Simulation summary

FeSi3 (P2/m)
functional: r²SCAN
density: 4.38 g/cm³
energy relative to competing phases: 85 meV atom⁻¹
cohesive energy of the solid: 4.79 eV/atom
DOS(E$_{F}$): 0.11 per eV per atom

Mn4CoGa (P42/mmc)
functional: r²SCAN
density: 7.16 g/cm³
energy relative to competing phases: -3 meV atom⁻¹
cohesive energy of the solid: 3.63 eV/atom
DOS(E$_{F}$): 0.38 per eV per atom

PaOs (Pm-3m)
functional: r²SCAN
density: 17.30 g/cm³
cohesive energy of the solid: 7.40 eV/atom
DOS(E$_{F}$): 1.483 per eV per atom

rhombohedral Co1 Ga1 S5 Ta1 (R3m, no. 160)
functional: r2SCAN+rVV10
density: 5.34 g/cm³
energy relative to competing phases: 60 meV atom⁻¹
cohesive energy of the solid: 4.79 eV/atom
DOS(E$_{F}$): 0.31 per eV per atom

AlTi2N3 (Immm)
functional: r²SCAN
density: 4.99 g/cm³
cohesive energy of the solid: 6.23 eV/atom
DOS(E$_{F}$): 0.312 per eV per atom

triclinic Ba3 La2 Sb4 (P-1, no. 2)
functional: r²SCAN
density: 5.68 g/cm³
energy relative to competing phases: 34 meV atom⁻¹
cohesive energy of the solid: 4.08 eV/atom

Ni9N (P321)
functional: r²SCAN
density: 8.83 g/cm³
energy relative to competing phases: 50 meV atom⁻¹
cohesive energy of the solid: 4.62 eV/atom
DOS(E$_{F}$): 1.02 per eV per atom

NaBaGeTaO6 (F-43m)
functional: r²SCAN
density: 7.10 g/cm³
energy relative to competing phases: 76 meV atom⁻¹
cohesive energy of the solid: 5.82 eV/atom

orthorhombic Mn1 O7 Ru1 S1 (C222$_{1}$, no. 20)
functional: r2SCAN+U+rVV10
density: 4.03 g/cm³
energy relative to competing phases: 154 meV atom⁻¹

monoclinic Bi2 Mg1 Sn1 (P2/m, no. 10)
functional: r2SCAN+rVV10
density: 6.55 g/cm³
energy relative to competing phases: 150 meV atom⁻¹
cohesive energy of the solid: 2.57 eV/atom
DOS(E$_{F}$): 0.12 per eV per atom

monoclinic Ru1 Si1 Ti2 (Cm, no. 8)
functional: r²SCAN
density: 6.37 g/cm³
energy relative to competing phases: 68 meV atom⁻¹
cohesive energy of the solid: 5.87 eV/atom
DOS(E$_{F}$): 0.44 per eV per atom

hexagonal Mn2 Rh2 S5 (P6$_{3}$/mmc, no. 194)
functional: r2SCAN+rVV10
density: 5.27 g/cm³
energy relative to competing phases: 187 meV atom⁻¹
cohesive energy of the solid: 4.44 eV/atom
DOS(E$_{F}$): 0.57 per eV per atom

rhombohedral B2 C1 S2 Si1 (R3m, no. 160)
functional: r2SCAN+rVV10
density: 2.74 g/cm³
energy relative to competing phases: 62 meV atom⁻¹
cohesive energy of the solid: 5.61 eV/atom

orthorhombic C1 Mo2 Nb3 (Cmcm, no. 63)
functional: r²SCAN
density: 8.91 g/cm³
energy relative to competing phases: 226 meV atom⁻¹
cohesive energy of the solid: 6.49 eV/atom
DOS(E$_{F}$): 0.72 per eV per atom

NiZrSe5 (I4/mmm)
functional: r2SCAN+rVV10
density: 6.11 g/cm³
energy relative to competing phases: 250 meV atom⁻¹
cohesive energy of the solid: 4.09 eV/atom
DOS(E$_{F}$): 0.55 per eV per atom

tetragonal Ba1 Co2 N3 Nb1 (I4/mmm, no. 139)
functional: r²SCAN
density: 6.62 g/cm³
energy relative to competing phases: 112 meV atom⁻¹
cohesive energy of the solid: 5.26 eV/atom
DOS(E$_{F}$): 0.33 per eV per atom

Y5B2 (P-3m1)
functional: r²SCAN
density: 4.07 g/cm³
energy relative to competing phases: 282 meV atom⁻¹
cohesive energy of the solid: 4.70 eV/atom
DOS(E$_{F}$): 0.71 per eV per atom

monoclinic I5 V1 Y1 (C2/m, no. 12)
functional: r2SCAN+U+rVV10
density: 4.86 g/cm³
energy relative to competing phases: 22 meV atom⁻¹

hexagonal Co1 Nb1 Y1 (P-62m, no. 189)
functional: r²SCAN
density: 7.01 g/cm³
energy relative to competing phases: 147 meV atom⁻¹
cohesive energy of the solid: 5.03 eV/atom
DOS(E$_{F}$): 0.59 per eV per atom

orthorhombic Li5 N1 (Pmma, no. 51)
functional: r²SCAN
density: 0.93 g/cm³
energy relative to competing phases: 10 meV atom⁻¹
cohesive energy of the solid: 2.40 eV/atom
DOS(E$_{F}$): 0.14 per eV per atom

Sc2FeRh5B2 (P4/mbm)
functional: r²SCAN
density: 8.65 g/cm³
energy relative to competing phases: -52 meV atom⁻¹
cohesive energy of the solid: 6.04 eV/atom
DOS(E$_{F}$): 0.27 per eV per atom

tetragonal C1 Ti2 (P4$_{2}$/nnm, no. 134), non-spin-polarized
functional: r²SCAN
density: 4.34 g/cm³
cohesive energy of the solid: 5.78 eV/atom
DOS(E$_{F}$): 0.868 per eV per atom

orthorhombic Ce1 Mg1 N3 Sc1 (Imm2, no. 44)
functional: r²SCAN
density: 5.36 g/cm³
energy relative to competing phases: 51 meV atom⁻¹
cohesive energy of the solid: 5.57 eV/atom

orthorhombic Cr1 Ge1 Ti1 (Pnma, no. 62)
functional: r²SCAN
density: 6.29 g/cm³
energy relative to competing phases: 5 meV atom⁻¹
cohesive energy of the solid: 4.46 eV/atom
DOS(E$_{F}$): 0.53 per eV per atom